DFT results

The O atom (of those within 4 Å) whose 1s level changes most at an O vacancy holding two H (charge 0) in amorphous phase of In-Ga-Zn-O with 3:1:2 cation stoichiometry was studied in LAK ΔSCF on r2SCAN geometries (remark: not checked against measurements; a learned potential made the glass; some sites include a lasting rearrangement of the glass), where its O 1s ⟨ΔE$_{b}$⟩ over 5 sites (zero at the mean O binding energy of the film without defects) equals -0.30 eV, its lowest O 1s core-level shift among 5 sites, relative to the mean O 1s binding energy of the defect-free film equals -0.63 eV, its highest O 1s core-level shift among 5 sites, relative to the mean O 1s binding energy of the defect-free film equals 0.19 eV and its 1-standard-deviation spread of the O 1s XPS chemical shift over 5 sites equals 0.32 eV.